Simulation summary

[r2SCAN+rVV10] amorphous SiO2 with a surface OH density of 4.1 nm⁻², band of the rock of CH2 bonded to two C (mixed with the skeletal bend at CH2 bonded to two C; the lower in wavenumber of 2 such; one mode per cell) at the reacting site after the step O-H* + SiMe3(NC4H8) → O-SiMe2(NC4H8)* + CH4, 1.5 nm² cell (remark: one small patch, and a learned potential made the glass; the product may have lower forms): proportion of the band due to the named motion = 53 %